{"formula": "zinc blende Al0.75Sc0.25N with Mg on 8.33% of the cation sites and Si on 8.33% of the cation sites", "case": "stress-free, one quasi-random Al28Sc12Si4Mg4N48 cell", "xc": "r2SCAN+rVV10", "effective coordination number of Si": 3.9, "mean bond length around Si [Å]": 1.782, "effective coordination number of N": 3.7, "mean bond length around N [Å]": 1.923}
{"formula": "polar orthorhombic (Pca21) HfO2 with Si on 3.12% of the cation sites and Ce on 3.12% of the cation sites", "case": "fully relaxed, single Hf30SiCeO64 SQS", "xc": "r2SCAN+rVV10", "effective coordination number of Si": 5.6, "mean bond length around Si [Å]": 1.839, "effective coordination number of Hf": 6.6, "mean bond length around Hf [Å]": 2.126, "effective coordination number of Ce": 6.7, "mean bond length around Ce [Å]": 2.255}
{"formula": "m-phase Hf0.75Zr0.25O2 (P21/c) with a silicon content of 6.25% of all cations", "case": "fully relaxed, single Hf23Zr7Si2O64 SQS", "xc": "r2SCAN+rVV10", "effective coordination number of Si": 4.4, "mean bond length around Si [Å]": 1.722, "effective coordination number of Hf": 6.4, "mean bond length around Hf [Å]": 2.114, "effective coordination number of Zr": 6.6, "mean bond length around Zr [Å]": 2.133}